Computed values

| formula | symmetry | functional | product of resistivity and electron mean free path along the least favourable axis [×10⁻¹⁶ Ω m²] |
|---|---|---|---|
| CoIn$_3$ | Pnma | DFT-r2SCAN | 28.6 |
| Hf$_3$Ir$_3$GaGe$_2$ | P$\bar{6}$2m | DFT-r2SCAN | 50.9 |
| RhAu3Zn6 | P21/m | DFT-r2SCAN | 19.0 |
| Sc$_2$Ni$_4$P$_3$ | P$\bar{6}$2m | DFT-r2SCAN | 111 |
| NbAl$_2$ | Cmcm | DFT-r2SCAN | 28.1 |
| Ti$_6$AuZn$_5$ | Cmmm | DFT-r2SCAN | 30.8 |
| Sc$_4$Rh$_3$Al | P4/mmm | DFT-r2SCAN | 16.0 |
| Y2Zr4In3N3 | C2/c | DFT-r2SCAN | 79.4 |